DFT results

Calculations on a C atom (in C3H9O2Si; bonded to 3 H and O; one of 2 alike) of the adsorbed product of the step O-H* + SiMe(OMe)3 → O-SiMe(OMe)2* + MeOH on α-cristobalite SiO2(101) with 4.9 single silanols per nm² (coverage 0.61 per nm²) with r2SCAN on r2SCAN+rVV10 geometries (remark: the product may have lower forms) yield a Bader charge of C (ground state) of 0.47 e, a Bader charge of C (with the core hole, counting its charge) of -0.55 e, an adsorbate's gain of Bader electrons with the core hole (which overstates the charge transfer) of 0.08 and a range of the initial-state C 1s shifts over the like atoms (highest less lowest) of 0.12 eV. Calculations on a C atom (bonded to H and 2 C) of intact adsorbed acetylacetone (enol) on amorphous HfO2 with 6.7 F per nm² (coverage 0.84 per nm²) with r2SCAN on r2SCAN+rVV10 geometries (remark: one small patch, and a learned potential made the glass; the surface is metastable, as it has a lower form) yield a Bader charge of C (ground state) of 0.10 e, a Bader charge of C (with the core hole, counting its charge) of -1.25 e and an adsorbate's gain of Bader electrons with the core hole (which overstates the charge transfer) of 0.11. With r2SCAN on r2SCAN+rVV10 geometries, we obtain for a C atom (in a molecule with no bond to the surface; bonded to 3 H and N; one of 4 alike) of intact adsorbed Mo(NtBu)2(NMe2)2 on hydroxylated α-Al2O3(0001) surface with 15.3 bridging OH groups per nm² (coverage 0.73 per nm²) a Bader charge of C (ground state) of 0.33 e, a Bader charge of C (with the core hole, counting its charge) of -0.77 e, an adsorbate's gain of Bader electrons with the core hole (which overstates the charge transfer) of 0.06 and a range of the initial-state C 1s shifts over the like atoms (highest less lowest) of 0.25 eV. With DFT (r2SCAN), we obtain for an interstitial Ag atom (Ag_{i}) in 4H-silicon carbide in P6_3mc (4H polytype, charge +1) a Bader charge of C (mean over 3 atoms 2.1 Å from the defect's centre) of -2.50 e, a Bader charge of Si (mean over 3 atoms 2.3 Å from the defect's centre) of 2.60 e, a Bader charge of Si (mean over 2 atoms 2.4 Å from the defect's centre) of 2.66 e, a Bader charge of Si (one atom 2.5 Å from the defect's centre) of 2.67 e, a Bader charge of C (mean over 3 atoms 2.5 Å from the defect's centre) of -2.62 e and a Bader charge of C (mean over 3 atoms 3.7 Å from the defect's centre) of -2.73 e. Calculations on a C atom (in C5H7O2; bonded to H and 2 C) of reacted acetylacetone (enol) (split into C5H7O2 (on Zn) and H (on O)) on hydroxylated wurtzite ZnO(10-10), with 3.0 terminal OH, 3.0 bridging OH and 3.0 H2O per nm² (coverage 0.75 per nm²) with r2SCAN on r2SCAN+rVV10 geometries (remark: other products may be lower) yield a Bader charge of C (ground state) of -0.02 e, a Bader charge of C (with the core hole, counting its charge) of -1.27 e and an adsorbate's gain of Bader electrons with the core hole (which overstates the charge transfer) of 0.14. With r2SCAN on r2SCAN+rVV10 geometries, we obtain for a C atom (in C4H11N2Zr; bonded to 3 H and N; one of 3 alike) of the adsorbed product of the step O-Zr(NMe2)3* → O-Zr(NMe2)(NMeCH2)* + HNMe2 (earlier: Zr(NMe2)4 binds at O-H and loses NMe2 as HNMe2) on monoclinic ZrO2(-111) hydroxylated to 4.5 bridged OH groups/nm² (coverage 0.75 per nm²) (remark: the product may have lower forms) a Bader charge of C (ground state) of 0.32 e, a Bader charge of C (with the core hole, counting its charge) of -0.80 e, an adsorbate's gain of Bader electrons with the core hole (which overstates the charge transfer) of 0.17 and a range of the initial-state C 1s shifts over the like atoms (highest less lowest) of 0.42 eV. Calculations on a C atom (bonded to 3 H and C) of intact adsorbed RuCpEt(CO)2 on clean TiN(100) surface (coverage 0.86 per nm²) with r2SCAN on r2SCAN+rVV10 geometries (remark: the hole is probably overscreened in this small cell) yield a Bader charge of C (with the core hole, counting its charge) of -1.10 e and an adsorbate's gain of Bader electrons with the core hole (which overstates the charge transfer) of 0.55. With r2SCAN on r2SCAN+rVV10 geometries, we obtain for a C atom (in a molecule with no bond to the surface; bonded to 3 H and C; one of 6 alike) of intact adsorbed W(NtBu)2(NMe2)2 on (0001)-oriented β-Si3N4 with surface concentrations of 6.0 × 10¹⁴ NH2/cm² and 6.0 × 10¹⁴ NH/cm² (coverage 0.67 per nm²) a Bader charge of C (ground state) of 0.01 e, a Bader charge of C (with the core hole, counting its charge) of -1.08 e, an adsorbate's gain of Bader electrons with the core hole (which overstates the charge transfer) of 0.04 and a range of the initial-state C 1s shifts over the like atoms (highest less lowest) of 0.30 eV. With r2SCAN on r2SCAN+rVV10 geometries, we obtain for a C atom (bonded to H, 2 C and Hf) of intact adsorbed HfCp(NMe2)3 on bare Ir(111) (coverage 0.98 per nm²) (remark: partly dissociated, with a bond stretched by over 18%) a Bader charge of C (ground state) of -0.14 e, a Bader charge of C (with the core hole, counting its charge) of -1.30 e and an adsorbate's gain of Bader electrons with the core hole (which overstates the charge transfer) of 0.86. Calculations on a C atom (bonded to 2 H, N and C; one of 2 alike) of intact adsorbed trimethyl(pyrrolidino)silane on bare W(110) (coverage 0.88 per nm²) with r2SCAN on r2SCAN+rVV10 geometries yield a Bader charge of C (ground state) of 0.30 e, a Bader charge of C (with the core hole, counting its charge) of -0.77 e and an adsorbate's gain of Bader electrons with the core hole (which overstates the charge transfer) of 0.46.